Formula & Space group & Case & Method & Density of states within about 0.4 eV of the Fermi level [states/eV per atom] \\
\hline
Bi₃Ag₂Au₃ & P6₃/mcm & In_Ag, 1/8 substitution & HSEsol & 0.314 \\